r2SCAN run on MoY6O12 (R-3) finished: computed E_gap = 2.63 eV
an optimally tuned hybrid run on TiCa2O4 (I4/mmm) finished: computed E_gap = 3.97 eV
G0W0 with spin-orbit coupling run on AuLa4LiO8 (Cmmm) finished: computed E_gap = 3.79 eV
HSE06+D3 run on SmGaTe2 (P21/m) (remark: 4f levels left out) finished: computed E_gap = 1.15 eV
DD-r²SCANH with spin-orbit coupling run on ordered Mg0.125Cd0.875Te (F-43m) finished: computed E_gap = 1.83 eV
r²SCAN+U run on NiAsO3 (P1) finished: computed E_gap = 3.16 eV
HSE06 run on TiGe53 (F-43m) finished: computed E_gap = 0.89 eV
r2SCAN run on Pd6YSi4 (P-6m2) finished: computed E_gap = 0.00 eV
GW (G0W0@r²SCAN) run on K2NaBP2 (C2/m), start: r²SCAN finished: computed E_gap = 3.19 eV
r2SCAN run on Pt2Mg3Sc3 (P-62m) finished: computed E_gap = 0.00 eV
DD-r²SCANH with spin-orbit coupling run on Nb3InO9 (Cc) finished: computed E_gap = 4.36 eV
HSE06 run on CuGdSrSe3 (Pnma) finished: computed E_gap = 1.86 eV